Calculated properties

When the complex of NbF4 with SiH3F produced in the gas-phase abstraction reaction between NbF5 and SiH3 (total electron spin 1/2) is calculated with ωB97M-V//ωB97X-D3(BJ) (remark: not checked against measurements), the enthalpy change from the free reactants at 298 K is -162.7 kJ mol⁻¹. We ran PW6B95-D3(BJ)//ωB97X-D3(BJ) on the pre-reaction complex of the gas-phase ligand exchange TaF5 + AlH(CH3)2 → TaHF4 + Al(CH3)2F (total electron spin 0) (remark: not checked against measurements) and found that its enthalpy change from the free reactants at 298 K is -107.0 kJ mol⁻¹. We ran ωB97M-V//ωB97X-D3(BJ) on a ligand-exchange intermediate for HfF4(g) + AlH(CH3)2(g) → HfHF3(g) + Al(CH3)2F(g) (singlet, both breaking and forming bonds present) (remark: not checked against measurements) and found that its enthalpy change from the free reactants at 298 K is -119.9 kJ mol⁻¹. We ran PBE0-D3(BJ)//ωB97X-D3(BJ) on the post-reaction complex of the ligand exchange TiF4 + Si2H6 → TiHF3 + SiH3SiH2F in the gas phase (total electron spin 0) (remark: not checked against measurements) and found that its enthalpy change from the free reactants at 298 K is 66.0 kJ mol⁻¹. We ran PBE0-D3(BJ)//ωB97X-D3(BJ) on the product complex of the gas-phase ligand exchange Ru(CH3)Cp(CO)2 + AlH3 → RuHCp(CO)2 + AlH2(CH3) (total electron spin 0) (remark: not checked against measurements) and found that its enthalpy change from the free reactants at 298 K is -132.9 kJ mol⁻¹. When the reactant complex of the gas-phase abstraction Ru(PhEt)(chd) + CH3 → Ru(cyclo[C(CH2CH2)CHCHCHCHCH])(chd) + CH4 (doublet; PhEt: ethylbenzene, chd: 1,3-cyclohexadiene) is calculated with PBE0-D3(BJ)//ωB97X-D3(BJ) (remark: not checked against measurements), the enthalpy change from the free reactants at 298 K is -3.8 kJ mol⁻¹. We ran PBE0-D3(BJ)//ωB97X-D3(BJ) on the prereaction complex for gas-phase formation of MoO(OSi(OSiH3)3)F3 and CH3F from MoOF4 and Si(OCH3)(OSiH3)3 (singlet; second reactant: a molecular model of a methoxy group; surface modeled: silica) (remark: not checked against measurements) and found that its enthalpy change from the free reactants at 298 K is -68.9 kJ mol⁻¹. When the pre-reaction complex of the gas-phase ligand exchange SiH3N(CH3)2 + AlCl3 → SiH2ClN(CH3)2 + AlHCl2 (total electron spin 0) is calculated with PW6B95-D3(BJ)//ωB97X-D3(BJ) (remark: not checked against measurements), the enthalpy change from the free reactants at 298 K is -154.5 kJ mol⁻¹. We ran PBE0-D3(BJ)//ωB97X-D3(BJ) on the encounter complex of MoCl4 and SiCl2 preceding the gas-phase insertion that yields Mo(SiCl3)Cl3 (triplet spin state) (remark: not checked against measurements) and found that its enthalpy change from the free reactants at 298 K is -42.8 kJ mol⁻¹. When an intermediate of the gas-phase oxidative addition CoCp(CO) + Si2H6 → Co(SiH3)2Cp(CO) (triplet, with both the old and the new bonds) is calculated with r²SCAN-D4//ωB97X-D3(BJ) (remark: not checked against measurements), the enthalpy change from the free reactants at 298 K is -47.2 kJ mol⁻¹. When the product complex of the gas-phase reaction Ru(C2H5)Cp(CO)2 + Si(O)(OSiH3)3 → Ru(CH3CH)Cp(CO)2 + Si(OH)(OSiH3)3 (doublet; second reactant: a molecular model of a non-bridging oxygen, which is an Si-O radical; surface modeled: silica) is calculated with ωB97M-V//ωB97X-D3(BJ) (remark: not checked against measurements), the enthalpy change from the free reactants at 298 K is -152.5 kJ mol⁻¹. When a reaction intermediate of RhCl3 + SiH4 → RhH(SiH3)Cl3 (oxidative addition, gas phase) (singlet, both breaking and forming bonds present) is calculated with ωB97M-V//ωB97X-D3(BJ) (remark: not checked against measurements; a ground state's spin is unsure), the enthalpy change from the free reactants at 298 K is -62.2 kJ mol⁻¹. We ran PBE0-D3(BJ)//ωB97X-D3(BJ) on the product complex of the gas-phase ligand exchange InCl3 + Al(CH3)3 → In(CH3)Cl2 + Al(CH3)2Cl (singlet) (remark: not checked against measurements) and found that its enthalpy change from the free reactants at 298 K is -197.4 kJ mol⁻¹. We ran PBE0-D3(BJ)//ωB97X-D3(BJ) on the MoO2Br2···B(OH)(OSiH3)2 precursor complex en route to MoO(OB(OSiH3)2)(OH)Br2 in the gas phase (singlet; second reactant: a molecular model of boron's hydroxyl; surface modeled: silica) (remark: not checked against measurements) and found that its enthalpy change from the free reactants at 298 K is -25.8 kJ mol⁻¹. When an intermediate of the gas-phase oxidative addition Ru(acac)2(CO) + H2 → RuH2(acac)2(CO) (singlet, with both the old and the new bonds; acac: acetylacetonate) is calculated with r²SCAN-D4//ωB97X-D3(BJ) (remark: not checked against measurements), the enthalpy change from the free reactants at 298 K is -58.0 kJ mol⁻¹. We ran ωB97M-V//ωB97X-D3(BJ) on the gas-phase adduct of TaF5 with CH3OH preceding protonolysis to Ta(CH3O)F4 and HF (total electron spin 0) (remark: not checked against measurements) and found that its enthalpy change from the free reactants at 298 K is -108.5 kJ mol⁻¹. When the product complex of the gas-phase ligand exchange Ir(MeCp)(cod) + Al(CH3)3 → Ir(CH3)(cod) + Al(MeCp)(CH3)2 (singlet; cod: 1,5-cyclooctadiene) is calculated with r²SCAN-D4//ωB97X-D3(BJ) (remark: not checked against measurements), the enthalpy change from the free reactants at 298 K is -12.4 kJ mol⁻¹. When the reactant complex of the gas-phase insertion Pt(MeCp)(CH3)3 + SiH2 → Pt(SiH2CH3)(MeCp)(CH3)2 (total electron spin 0) is calculated with PW6B95-D3(BJ)//ωB97X-D3(BJ) (remark: not checked against measurements), the enthalpy change from the free reactants at 298 K is -39.8 kJ mol⁻¹. We ran r²SCAN-D4//ωB97X-D3(BJ) on the product complex of the gas-phase silylation Co(tmeda)Cl2 + SiH4 → Co(tmeda)(SiH3)Cl + HCl (quartet; tmeda: tetramethylethylenediamine) (remark: not checked against measurements) and found that its enthalpy change from the free reactants at 298 K is 104.7 kJ mol⁻¹. We ran ωB97M-V//ωB97X-D3(BJ) on the reactant complex of the gas-phase reaction HfCp2Cl2 + SiF(OH)(OSiH3)2 → Hf(OSiF(OSiH3)2)Cp2Cl + HCl (singlet; second reactant: a molecular model of a silanol beside a fluoride; surface modeled: silica) (remark: not checked against measurements) and found that its enthalpy change from the free reactants at 298 K is -43.7 kJ mol⁻¹. We ran PBE0-D3(BJ)//ωB97X-D3(BJ) on the reactant complex of the gas-phase protolysis RuF5 + N2H4 → Ru(NH2NH)F4 + HF (quartet) (remark: not checked against measurements; spin-contaminated) and found that its enthalpy change from the free reactants at 298 K is -166.6 kJ mol⁻¹. We ran PBE0-D3(BJ)//ωB97X-D3(BJ) on the post-reactive complex in the gas-phase reaction of Hf(CH3O)4 with HCl to give Hf(CH3O)3Cl and CH3OH (total electron spin 0) (remark: not checked against measurements) and found that its enthalpy change from the free reactants at 298 K is -93.4 kJ mol⁻¹. When the reactant complex of the gas-phase protolysis MoCl5 + H2O2 → Mo(OOH)Cl4 + HCl (doublet) is calculated with PBE0-D3(BJ)//ωB97X-D3(BJ) (remark: not checked against measurements), the enthalpy change from the free reactants at 298 K is -51.2 kJ mol⁻¹. When the Si(OCH3)3(CH2CH2CH3)···cyclo[OSiH2OSiH2] reactant complex leading to Si(OCH3)2(CH2CH2CH3)(OSiH2OSiH2OCH3) in the gas phase (singlet; second reactant: a molecular model of a siloxane ring of two Si; surface modeled: silica) is calculated with PW6B95-D3(BJ)//ωB97X-D3(BJ) (remark: not checked against measurements), the enthalpy change from the free reactants at 298 K is -36.6 kJ mol⁻¹. We ran PBE0-D3(BJ)//ωB97X-D3(BJ) on the reactant-complex minimum on the gas-phase potential energy surface for the addition MoO2Cl2 + NH3 → Mo(NH2O)(OH)Cl2 (total electron spin 0) (remark: not checked against measurements) and found that its enthalpy change from the free reactants at 298 K is -68.1 kJ mol⁻¹. We ran PBE0-D3(BJ)//ωB97X-D3(BJ) on the product complex of the gas-phase ligand exchange PtF6 + AlCl3 → PtClF5 + AlCl2F (triplet) (remark: not checked against measurements; strong spin-orbit coupling is left out) and found that its enthalpy change from the free reactants at 298 K is -266.5 kJ mol⁻¹. When the Si(OH)(OSiH3)3···CH3OH product complex formed from H2O and Si(OCH3)(OSiH3)3 in the gas phase (singlet; second reactant: a molecular model of a methoxy group; surface modeled: silica) is calculated with r²SCAN-D4//ωB97X-D3(BJ) (remark: not checked against measurements), the enthalpy change from the free reactants at 298 K is -27.1 kJ mol⁻¹. We ran PW6B95-D3(BJ)//ωB97X-D3(BJ) on the reactant complex of the gas-phase ligand exchange Ni(tmeda)Cl2 + BH3 → NiH(tmeda)Cl + BH2Cl (triplet; tmeda: tetramethylethylenediamine) (remark: not checked against measurements) and found that its enthalpy change from the free reactants at 298 K is -65.4 kJ mol⁻¹. We ran PW6B95-D3(BJ)//ωB97X-D3(BJ) on a ligand-exchange intermediate for NbF5(g) + AlCl3(g) → NbClF4(g) + AlCl2F(g) (singlet, both breaking and forming bonds present) (remark: not checked against measurements) and found that its enthalpy change from the free reactants at 298 K is -118.1 kJ mol⁻¹. We ran ωB97M-V//ωB97X-D3(BJ) on a protonolysis intermediate (RhCl(PF3)2 + N2H4 → Rh(NH2NH)(PF3)2 + HCl, gas phase) (singlet PES, new Rh–N bond alongside the initial H–N bond, without any other reacting bonds) (remark: not checked against measurements) and found that its enthalpy change from the free reactants at 298 K is -53.0 kJ mol⁻¹. When the reactant complex of the gas-phase reaction WCl5 + cyclo[NHSiH2NHSiH2] → W(cyclo[NSiH2NHSiH2])Cl4 + HCl (doublet; second reactant: a molecular model of a silazane ring of two Si; surface modeled: silicon nitride) is calculated with r²SCAN-D4//ωB97X-D3(BJ) (remark: not checked against measurements; a structure keeps a stray imaginary mode; strong spin-orbit coupling is left out), the enthalpy change from the free reactants at 298 K is -95.5 kJ mol⁻¹. We ran PW6B95-D3(BJ)//ωB97X-D3(BJ) on the post-reaction complex of the ligand exchange NbF5 + Zn(C2H5)2 → Nb(C2H5)F4 + Zn(C2H5)F in the gas phase (total electron spin 0) (remark: not checked against measurements) and found that its enthalpy change from the free reactants at 298 K is -76.1 kJ mol⁻¹.